Simulation summary

Compound & Space group & System & Method & Remark & Result \\
\hline
m-HfO$_{2}$ & - & strontium incorporated on the hafnium sublattice neighboring copper at an interstitial site (Sr$_\text{Hf}$–Cu$_\text{i}$), charge 0, spin 1/2, about C1 symmetry, nucleus: Sr with 7 O at 2.27 to 2.48 Å, part of the defect, 3.04 Å from the atom with the most spin & PBEsol on HSE06 geometries & - & electric quadrupole coupling constant of strontium-87 47.3 MHz; Voronoi spin population of the atom -0.001 electrons \\
single Co adatom on the Cu_0.75Ge_0.25 top layer of Cu(111) & - & - & r2SCAN+rVV10 & the added element's arrangement is assumed & shortest distance to an Cu atom at the transition state of the lowest-barrier hop 2.30 Å; adatom height at the transition state of the easiest hop, relative to the clean surface's outermost atom 1.58 Å; q$_{Bader}$ at the saddle point of the easiest hop 0.21 e; magnitude of the adatom's Hirshfeld magnetic moment (spin only) at the easiest hop's transition state 2.04 Bohr magnetons \\
a-InZnO (In:Zn = 1:3) & - & O atom (bonded to 2 In and 2 Zn; 2.56 Å from the defect) at an O vacancy holding one H (charge -1; as H on metal; the missing O was bonded to 1 In and 3 Zn; nearest metals In at 1.5 Å, Zn at 1.8 Å, Zn at 1.9 Å, Zn at 2.2 Å and In at 3.3 Å) & r2SCAN meta-GGA & such values missed their lab check; a learned potential made the glass; it may ionize in a larger cell; metals trap two of the electrons, and in HSE06 such forms are almost never as stable as charge +1 & ¹⁷O NMR quadrupolar coupling parameter C_Q -1.72 MHz; asymmetry parameter η of the electric field gradient tensor 0.29 \\
amorphous In-Ga-Zn oxide (In:Ga:Zn = 1:3:6) & - & H atom (neighbours Zn at 1.68 Å (which has 3 O), Ga at 1.89 Å (4 O); nearest O at 2.42 and 2.49 Å) at interstitial H (charge -1; as H on metal; nearest metals Zn at 1.7 Å, Ga at 1.9 Å, Ga at 2.8 Å, In at 2.8 Å and Zn at 2.9 Å) & LAK on r2SCAN geometries & such values missed their lab check, which had only other elements; a learned potential made the glass; usually not the lowest form at this charge & ²H QCC (C_Q) 0.065 MHz; asymmetry parameter η of the electric field gradient tensor 0.05 \\
amorphous Ga2O3 & - & O atom (bonded to 3 Ga; 2.45 Å from the defect) at an O vacancy (charge 0; the missing O was bonded to 3 Ga; nearest metals Ga at 1.4 Å, Ga at 1.7 Å, Ga at 2.5 Å, Ga at 3.3 Å and Ga at 3.4 Å) & r2SCAN meta-GGA & not checked against measurements; a learned potential made the glass; with the core hole its sign may differ & initial-state ΔBE(O 1s) vs. the O mean in the defect-free film 0.36 eV; O 1s binding energy shift in the initial-state approximation, relative to the same atom without the defect -0.03 eV \\
Ru(0001)-(2×2) with 0.25 ML of O in hcp sites & - & Si atom (in CH3ClSi; bonded to C and Cl, and to O and Ru of the surface) of reacted SiMeCl3 (split into CH3ClSi (on O and Ru) and 2 × Cl (on Ru)), adsorbate coverage of 0.99 per nm² & PBEsol ΔSCF on r2SCAN+rVV10 geometries & its lab check passed, but had no case like this; other products may be lower & Si 2p3/2 BE (vs. E$_{F}$, one-point calibration to experiment) 100.35 eV \\
gaseous ScCl2(NMe2) & - & name: dichloro(dimethylamido)scandium & binary-encounter-Bethe (BEB) theory on G0W0 levels//ωB97X-D3(BJ) & not checked against measurements & total electron impact ionisation cross-section at 70 eV 19.0 Å²; total electron impact ionisation cross-section at 100 eV 18.3 Å²; total electron impact ionisation cross-section at 200 eV 14.3 Å²; total electron impact ionisation cross-section at 500 eV 8.34 Å²; total electron impact ionisation cross-section at 1000 eV 5.03 Å² \\
amorphous In-Ga-Zn-O (In:Ga:Zn = 1:4:1) & - & O atom (bonded to 2 Ga and 1 Zn; 3.44 Å from the defect) at an O vacancy (charge +2; the missing O was bonded to 3 Ga; nearest metals Ga at 1.6 Å, Ga at 2.3 Å, Ga at 3.0 Å, Ga at 3.2 Å and Ga at 3.3 Å) & r2SCAN meta-GGA & not checked against measurements; a learned potential made the glass; includes a lasting rearrangement of the glass; without the cell's charged background, about 0.2 eV higher per unit of positive charge; with the core hole its sign may differ & initial-state ΔBE(O 1s) vs. the O mean in the defect-free film 0.42 eV; O 1s binding energy shift in the initial-state approximation, relative to the same atom without the defect -0.01 eV \\
initially bare Si(111), with adatoms and rest atoms (2×2), after adsorbing 5.2 Cl per nm² & - & 1.53 nm² cell & r2SCAN+rVV10 & a rebuilt layer, which a real surface needn't reach; from a provisional projection & mean ICOHP of the intact Si–Si back bonds before modification, for surface Si bonded to 1 Cl of the added atoms -5.12 eV; average back-bond ICOHP to Si after surface modification (unbroken bonds, surface Si with 1 added Cl) -5.39 eV \\
hexagonal TaB$_{2}$ & P6/mmm & nickel diffusing interstitially & optB86b-vdW on r2SCAN geometries & not checked against measurements; a lower path may be missing & barrier to migration parallel to the (001) plane 3.00 eV; migration barrier in all three dimensions 3.08 eV; formation energy of the highest transition state for Ni migration, referenced to bulk Ni 7.12 eV; migration barrier for purely interstitial diffusion, without occupying a host lattice site 0.28 eV \\
W & Im-3m & randomly placed Ir atoms on W sites, 12.0 per 100 lattice sites, atoms at rest, averaged over directions & r2SCAN + Kubo-Greenwood on PBEsol geometries & - & residual resistivity ρ$_{0}$ 55.7 micro-ohm cm; residual electrical resistivity normalized by defect concentration 4.6 μΩ cm per % of sites \\
AlN & - & scandium incorporated on the aluminum sublattice neighboring zirconium incorporated on the aluminum sublattice (ScAl–ZrAl), charge -1, spin 1, about Cs symmetry, nucleus: Al with 4 N at 1.87 to 1.88 Å, 2.89 Å from the atom with the most spin, mean of 2 alike & PBEsol on HSE06 geometries & - & ²⁷Al quadrupolar coupling constant -3.00 MHz; Voronoi spin population of the atom 0.057 electrons \\